Computed values

* lone Nb adatom on stepped Ru(0001) at the B step (triangular microfacet): PBEsol nearest-neighbour distance to Ru at the foot of the step 2.45 Å, adatom Bader charge at the step's foot 0.88 e, magnitude of the Hirshfeld spin moment at the step's foot 0.00 μ_B
* a single B adatom on bare RuAl(110): rev-vdW-DF2 adatom–Ru bond length (shortest) at the lowest-barrier diffusion transition state 1.85 Å, z_TS − z_top(clean) for the lowest-barrier hop 1.44 Å, Bader charge at the saddle point of the lowest-barrier hop -0.31 e, absolute value of the Hirshfeld-projected spin moment on the adatom, easiest-hop TS 0.00 μ_B